compound  symmetry  system  theory  remark  log10 of the vacancies per host atom needed to trap half of the B (100 °C)  log10 of the vacancies per host atom needed to trap half of the B (400 °C)  log10 of the vacancies per host atom needed to trap half of the B (800 °C)
rhodium silicide  Pnma  one B atom captured by the Rh monovacancy  r2SCAN meta-GGA  not checked against measurements  -8.4  -5.0  -3.3